Computed values

We ran DFT-PBEsol on MoTiN₂ in Amm2, orthorhombic and found that its lowest optical phonon at the zone centre (negative if imaginary) is 243.1 cm⁻¹.
When calcium sulfate in Pmn2₁, orthorhombic is calculated with DFT-PBEsol, the lowest optical phonon at the zone centre (negative if imaginary) is 87.65 cm⁻¹.
When AuCaH₃ in R3m, rhombohedral is calculated with SG4, the lowest optical phonon at the zone centre (negative if imaginary) is -171.2 cm⁻¹.
We ran DFT-PBEsol on Si₂CSn in Fmm2, orthorhombic (-3% isotropic strain within the (010) plane) and found that its lowest optical phonon at the zone centre (negative if imaginary) is 138.2 cm⁻¹.
When InAuS₂ in I4̄2d, tetragonal is calculated with DFT-PBEsol, the lowest optical phonon at the zone centre (negative if imaginary) is -26.92 cm⁻¹.
We ran DFT-PBEsol on HgCs₂Br in Cmcm, orthorhombic and found that its lowest optical phonon at the zone centre (negative if imaginary) is 13.27 cm⁻¹.
We ran DFT-PBEsol on SnIn₂MgAs₄ in I4̄2m, tetragonal (+1.5% biaxial strain in (001), no Poisson relaxation) and found that its lowest optical phonon at the zone centre (negative if imaginary) is 56.92 cm⁻¹.
We ran DFT (r2SCAN) on Rb2CaCdAs2 in P-4m2 and found that its lowest optical phonon at the zone centre (negative if imaginary) is 63.50 cm⁻¹, its mean lattice thermal conductivity at 300 K is 1.456 W/(m K), its lattice thermal conductivity across the c axis at 300 K is 1.738 W/(m K), its lattice thermal conductivity along the c axis at 300 K is 0.892 W/(m K) and its mean lattice thermal conductivity at 300 K with a single isotope of each element is 1.466 W/(m K).
When TaNb₂C₃ in Immm, orthorhombic is calculated with PET-MAD-S 1.6 (machine-learned potential), the lowest optical phonon at the zone centre (negative if imaginary) is 56.81 cm⁻¹.
We ran SOGGA on ScNa₂O₆I in R3̄, rhombohedral and found that its lowest optical phonon at the zone centre (negative if imaginary) is 70.88 cm⁻¹, its mean electronic relative permittivity is 4.000, its long-wavelength refractive index (mean over directions) is 2.000 and its birefringence (extraordinary less ordinary index) is 0.016.
When ordered In₀.₄Al₀.₆P in I4̄m2, tetragonal (pressurized to 1 GPa) is calculated with DFT-PBEsol, the lowest optical phonon at the zone centre (negative if imaginary) is 56.08 cm⁻¹.
When AgYO₂ in P2/m, monoclinic is calculated with MACE-MPA-0 (machine-learned potential), the lowest optical phonon at the zone centre (negative if imaginary) is -91.70 cm⁻¹.
We ran DFT (r2SCAN) on NaCl-type cadmium selenide (+1.2% isotropic strain within the (110) plane) and found that its lowest optical phonon at the zone centre (negative if imaginary) is 70.47 cm⁻¹.
We ran DFT-PBEsol on InAl3Sb4 in R3m and found that its lowest optical phonon at the zone centre (negative if imaginary) is 32.14 cm⁻¹.
We ran SevenNet-l3i5+D3(BJ) (machine-learned potential) on ordered Ba₀.₅Sr₀.₅La₂MgO₅ in I422, tetragonal and found that its lowest optical phonon at the zone centre (negative if imaginary) is 48.12 cm⁻¹.
We ran DFT-PBEsol on Zr6WPt in I4/mmm (-1.6% uniaxial strain along [110]) and found that its lowest optical phonon at the zone centre (negative if imaginary) is 98.55 cm⁻¹.
We ran SevenNet-0 (machine-learned potential) on YAl2ScO6 in P1 and found that its lowest optical phonon at the zone centre (negative if imaginary) is 93.45 cm⁻¹.
When Si₃Se₄ in Pbam, orthorhombic (uniaxially strained by +1.6% along [010], zero transverse strain) is calculated with DFT (r2SCAN) (remark: doubtful: a control may not isolate what it is meant to, or may not be quite as described), the lowest optical phonon at the zone centre (negative if imaginary) is 30.66 cm⁻¹.
We ran PET-OMat-S (machine-learned potential) on Zn₃Cd₃S₂Se₄ in P3m1, trigonal and found that its lowest optical phonon at the zone centre (negative if imaginary) is 26.38 cm⁻¹, its mean lattice thermal conductivity at 300 K is 4.425 W/(m K), its lattice thermal conductivity across the c axis at 300 K is 4.405 W/(m K), its lattice thermal conductivity along the c axis at 300 K is 4.463 W/(m K) and its mean lattice thermal conductivity at 300 K with a single isotope of each element is 4.514 W/(m K).
When ordered Hf₀.₇₅Zr₀.₂₅ in Pm3̄m, cubic is calculated with DFT (r2SCAN), the lowest optical phonon at the zone centre (negative if imaginary) is 90.75 cm⁻¹, the electron-phonon coupling constant λ is 1.036 and the electrons' mean free path at 300 K is 2.283 nm.
We ran DFT (r2SCAN) on CsK3AuCl3 in Pm-3m (-1.5% biaxial strain in the (111) plane) and found that its lowest optical phonon at the zone centre (negative if imaginary) is 21.55 cm⁻¹, its mean electronic relative permittivity is 2.597, its long-wavelength refractive index (mean over directions) is 1.611 and its birefringence (extraordinary less ordinary index) is 0.003.
We ran DFT-PBEsol on ReB2-type RuB2 in P63/mmc (+1% uniaxial strain along [0001]) and found that its lowest optical phonon at the zone centre (negative if imaginary) is 177.6 cm⁻¹.
We ran DFT (r2SCAN) on ZrCu₂MgTe₄ in I4̄2m, tetragonal and found that its lowest optical phonon at the zone centre (negative if imaginary) is 46.71 cm⁻¹.
When Y₃SbS₂ in Immm, orthorhombic is calculated with DFT (r2SCAN), the lowest optical phonon at the zone centre (negative if imaginary) is 74.59 cm⁻¹.
When Sn3Si4 in R-3m is calculated with DFT-PBEsol, the lowest optical phonon at the zone centre (negative if imaginary) is 31.80 cm⁻¹, the mean lattice thermal conductivity at 300 K is 31.25 W/(m K), the lattice thermal conductivity across the c axis at 300 K is 35.46 W/(m K), the lattice thermal conductivity along the c axis at 300 K is 22.83 W/(m K) and the mean lattice thermal conductivity at 300 K with a single isotope of each element is 34.87 W/(m K).
When SnGaKSeS₃ in P1, triclinic (fixed KGaGeSeS₃ cell) is calculated with DFT-PBEsol, the lowest optical phonon at the zone centre (negative if imaginary) is 57.17 cm⁻¹.
We ran HISS+SOC on MnTa₂Ti in P4/mmm, tetragonal and found that its lowest optical phonon at the zone centre (negative if imaginary) is 116.2 cm⁻¹.
When ZrV2N in P4/nmm is calculated with SevenNet-l3i5 (machine-learned potential), the lowest optical phonon at the zone centre (negative if imaginary) is 72.67 cm⁻¹.
We ran DFT (r2SCAN) on Ga₄CdSb₄S in R3m, rhombohedral and found that its lowest optical phonon at the zone centre (negative if imaginary) is 31.28 cm⁻¹, its mean lattice thermal conductivity at 300 K is 12.03 W/(m K), its lattice thermal conductivity across the c axis at 300 K is 13.73 W/(m K) and its mean lattice thermal conductivity at 300 K with a single isotope of each element is 12.24 W/(m K).
We ran MACE-MPA-0 (machine-learned potential) on Hg₄PbS₅ in Imm2, orthorhombic and found that its lowest optical phonon at the zone centre (negative if imaginary) is 18.34 cm⁻¹.
We ran hybrid DFT (HSE06) on InPt₂Sc in P4/mmm, tetragonal and found that its lowest optical phonon at the zone centre (negative if imaginary) is 87.62 cm⁻¹.
When CaSbO₂Cl in P2₁/m, monoclinic is calculated with SevenNet-0 (machine-learned potential), the lowest optical phonon at the zone centre (negative if imaginary) is 73.32 cm⁻¹.